1. trigonal O2Ti [P3221]: DFT-PBEsol ρ_calc 2.245 g/cm^3, nearest-neighbor distance averaged over all atoms 1.808 Å, cell parameter a 5.712 Å, lattice constant c 6.273 Å, Ti-site bond length averaged over the 4 nearest neighbours 1.808 Å; vs measured: O2Ti (rutile, P42/mnm): density = 4260 kg/m³, or 4.26 g/cm³ (298 K)
2. orthorhombic In4NSb3 [Amm2]: DFT (LDA) cell parameter a 4.248 Å, cell parameter along the b axis 8.674 Å, lattice constant c 12.15 Å, ρ_calc 6.219 g/cm^3, nearest-neighbor distance averaged over all atoms 2.470 Å